Computed values

Ir(100) surface carrying 6.8 adsorbed nitrogen atoms per nm², with no termination before adsorption, reaction NH3(g) → N(surface) + 3/2 H2(g), surface area of 1.18 nm² per cell by RPBE//r2SCAN+rVV10 (remark: r2SCAN+rVV10 missed its lab check) -> ΔEr averaged over coverage from 0 to this value 1.00 eV